Calculated properties

Formula, Case, Functional, Remark, Result
beta-Si₃N₄ (0001) (clean surface), "P atom (bonded to 3 H, and to Si of the surface) of intact adsorbed PH3, coverage 0.67 per nm²", r²SCAN+rVV10, "the surface is metastable, as it has a lower form; at best metastable, as a reacted form is lower", "smallest bond length d(P–H) 1.39 Å; longest P–H bond length 1.41 Å; length of the P-Si bond to the substrate 2.33 Å; height along the surface normal, measured from the adsorbate-free slab's topmost heavy atom 1.5 Å"
neutral Na atom interacting with a neutral Pb atom in vacuum, "lowest electronic state found, head-on collision, by centre-of-mass energy", scalar-relativistic ωB97M-V, not checked against measurements, minimum interatomic separation R_min in a collision at 300 eV 0.791 Å; minimum interatomic separation R_min in a collision at 1000 eV 0.554 Å; minimum interatomic separation R_min in a collision at 3000 eV 0.3809 Å
neutral Ti atom interacting with a neutral Ag atom in vacuum, "lowest electronic state found, head-on collision, by centre-of-mass energy", scalar-relativistic LDA, not checked against measurements, minimum interatomic separation R_min in a collision at 1 eV 1.827 Å; minimum interatomic separation R_min in a collision at 3 eV 1.721 Å; minimum interatomic separation R_min in a collision at 10 eV 1.525 Å; minimum interatomic separation R_min in a collision at 30 eV 1.304 Å; minimum interatomic separation R_min in a collision at 100 eV 1.043 Å; minimum interatomic separation R_min in a collision at 300 eV 0.813 Å
monoclinic (P21/c) ZrO2 with La on 6.25% of the cation sites and Ta on 6.25% of the cation sites, "stress-free, one quasi-random Zr28La2Ta2O64 cell", r²SCAN+rVV10, not checked against measurements, "Hill bulk modulus, B_H 145 GPa; G_H 85 GPa"
amorphous phase of In-Ga-Zn-O with 5:1:3 cation stoichiometry, "Ga atom (neighbours O at 1.89, 1.91, 2.00 and 2.03 Å; H at 1.73 Å; nearest metal In at 3.08 Å; 1.73 Å from the defect) at an O vacancy holding two H (charge +2; as one H on metal and a hydroxyl; the missing O was bonded to 3 In and 1 Ga; nearest metals Ga at 1.8 Å, In at 2.3 Å, In at 2.3 Å, In at 2.3 Å and In at 3.5 Å)", HSE06 ΔSCF on r²SCAN geometries, "not checked against measurements; a learned potential made the glass; without the cell's charged background, about 0.2 eV higher per unit of positive charge", Ga 2p binding energy relative to the average for gallium in the defect-free film 0.43 eV
SiO₂(101) surface (α-cristobalite) bearing 4.9 OH/nm² as single silanols, "reaction O-H* + Y(MeCp)3 → O-Y(MeCp)2* + MeCpH (first ligand exchange), 1.63 nm² cell", transition-state theory on rev-vdW-DF2//r²SCAN+rVV10, r2SCAN+rVV10 missed its lab check on barriers, "log10 k (s⁻¹) for barrier crossing from the adsorbed state, 100 °C 7.9; log10 k (s⁻¹) for barrier crossing from the adsorbed state, 200 °C 8.9; log10 k (s⁻¹) for barrier crossing from the adsorbed state, 300 °C 9.5; log10 k (s⁻¹) for barrier crossing from the adsorbed state, 400 °C 10.0"
gas-phase ion-pair formation e⁻ + tBu-amd → CH3CNC(CH3)3⁺ + NtBu⁻ + e⁻, "parent molecule: the neutral radical of the N,N'-di-tert-butylacetamidinato ligand", PBE0-D3(BJ)//ωB97X-D3(BJ), not checked against measurements, thermochemical reaction threshold ΔE(0 K) 8.27 eV
GaN(101̄0) passivated with a single OH on every outermost Ga and a single H on every outermost N, "etch step *Ga + *NH2 + HF(g) → *Ga-F + NH3(g) (HF turning NH2 into NH3; once the site has reacted with 1 HF), 0.99 nm² cell", r²SCAN+rVV10, not checked against measurements, adsorption energy E_ads before reaction (negative = exothermic) -0.79 eV; energy of the separated products relative to the separated reactants -0.17 eV; E(separated products) − E(separated reactants) at the best site found -0.64 eV; final-state energy relative to the separated reactants (products still adsorbed) -0.81 eV
polar orthorhombic (Pca21) Hf0.5Zr0.5O2 with Sc on 12.5% of the cation sites and compensating vacancies on 3.12% of the O sites, "(001) film at -2% biaxial strain, one quasi-random Hf14Zr14Sc4O62 cell, single domain, axis 1 the long one and 3 along the polarization as counted from fluorite", DFT (LDA), not checked against measurements; the polar phase is strongly distorted; functionals disagree widely, e33 piezoelectric coefficient 0.76 C m⁻²
tetragonal (P42/nmc) HfO2 with Y on 12.5% of the cation sites and compensating vacancies on 3.12% of the O sites, "clamped to the polar phase's (111) plane at 0% biaxial strain, in its own lowest orientation, one quasi-random Hf28Y4O62 cell", r²SCAN+rVV10, "the tetragonal cell is distorted, and is tetragonal only on average", volume/cation 33.50 Å^3; mean of the two in-plane normal stresses (positive in tension) 1.3 GPa
Si3≡Si• dangling bond near the HfO₂/Si(001) interface, "0.6 Å into the Si from interface 1, the upper (001) face of Si against HfO2, total charge 0, reaction: Si-H → bare Si + H in a nearby bond", HSE06 + transition-state theory with a kT/h prefactor, one path at one site in one model; the products have a lower arrangement; this method missed its lab check, "log10 of the backward rate constant in s⁻¹, including ZPE correction, at 125 °C 6.3; log10 of the backward rate constant in s⁻¹, including ZPE correction, at 400 °C 9.3"
zinc blende gallium(III) arsenide, Nb substituting for Ga (Nb(Ga)), DFT-HSE06, -, full width at half maximum of the emission band at room temperature for electron capture at charge +1 0.20 eV